Computed values

r2SCAN+rVV10 run on BaO9Sn3Sr2 (P4/mmm) (remark: doubtful: it includes the strain energy of another functional's geometry) finished: formation energy per atom = -2.6 eV/atom
r2SCAN+rVV10 run on Ag3Ni3Sn2 (P-6m2) (remark: doubtful: it includes the strain energy of another functional's geometry) finished: formation energy per atom = 0.1 eV/atom
AM05 run on ordered W0.75Mo0.25S2 (P-6m2) (remark: doubtful: it includes the strain energy of another functional's geometry) finished: formation energy per atom = -0.8 eV/atom
LDA run on AlIn2N4Y (Cm) (remark: doubtful: it includes the strain energy of another functional's geometry) finished: formation energy per atom = -1.0 eV/atom
PET-MAD-S 1.6 (machine-learned potential) run on ordered Mg0.625Cd0.375S (P-4) finished: formation energy per atom = -1.4 eV/atom
PBE run on Ca2O6SnTi (Amm2) finished: formation energy per atom = -2.6 eV/atom
PBEsol run on Pb2S2SeZn (P-3m1) finished: formation energy per atom = -0.5 eV/atom
r2SCAN run on BiFeO6Sr2 (P4/mmm) finished: formation energy per atom = -2.1 eV/atom